Calculated properties

We ran r²SCAN+rVV10 on the reaction Pt(MeCp)Me3 → Pt(MeCp)Me2* + Me* (dissociative adsorption) on uncovered Ru(0001) surface (lateral cell area of 1.01 nm²) (remark: not checked against measurements; the path was followed in a higher electronic state) and found that its product energy referenced to the separated reactants is -1.20 eV.

When the surface reaction CH3O_ads → CH3_ads + O_ads on NiAl(110), Al/Ni termination is calculated with RPBE//rev-vdW-DF2 (remark: not checked against measurements), the reaction energy with each species adsorbed separately is -0.08 eV.

When scission of surface-bound CCHCHCCHC into surface-bound CHCCHCHC and a carbon adatom on Ir(111) is calculated with r²SCAN+rVV10//rev-vdW-DF2 (remark: not checked against measurements), the reaction energy with each species adsorbed separately is 0.10 eV.

We ran r²SCAN+rVV10 on the etch step (*Si)2(*SiF)Si• + HF(g) → (*Si)2(*SiF)SiF + H(g) (the dangling bond taking F from HF) on Si(100)-(2×1), with one F on each dimer atom (1.18 nm² cell) (remark: not checked against measurements) and found that its ΔEr from isolated reactants to desorbed products is 0.24 eV.

We ran ωB97M-V//r²SCAN+rVV10 on the reaction OH* + phenol → OPh* + H2O on amorphous SiO2 surface with an OH density of 4.1 nm⁻² (slab cell with a surface area of 1.45 nm²) (remark: not checked against measurements; one patch of a glass that a learned potential made; the slab has a lower form) and found that its reaction energy with the products still adsorbed, referenced to the separated reactants is -0.76 eV, its overall energy change of reaction from isolated reactants to isolated products is -0.20 eV and its reaction energy for desorption of the gaseous product is 0.56 eV.

We ran optB88-vdW//rev-vdW-DF2 on the isomerization of adsorbed cyclo[BBB] to adsorbed open-chain BBB on the (321) surface of molybdenum (remark: not checked against measurements) and found that its reaction energy with each species adsorbed separately is -0.22 eV.

When the reaction O-H* + MoCl5 → O-MoCl4* + HCl at a full inhibitor layer of aniline (bound by aniline + OH* → C6H6N* + H2O; 4.2 per nm²), less one molecule per cell, on amorphous HfO2 with 6.7 OH per nm² (1.19 nm² cell) is calculated with optB88-vdW//r²SCAN+rVV10 (remark: not checked against measurements; one patch of a glass that a learned potential made; other bonds change too), the overall energy change of reaction from isolated reactants to isolated products is -1.36 eV.

We ran rev-vdW-DF2//r²SCAN+rVV10 on the reaction HfCp(NMe2)3 → Hf(NMe2)3* + C5H5* (HfCp(NMe2)3 = (cyclopentadienyl)tris(dimethylamido)hafnium) on bare Cu(111) slab (slab cell with a surface area of 0.88 nm²) (remark: not checked against measurements) and found that its reaction energy with the products still adsorbed and the surface annealed, referenced to the separated reactants is -1.21 eV.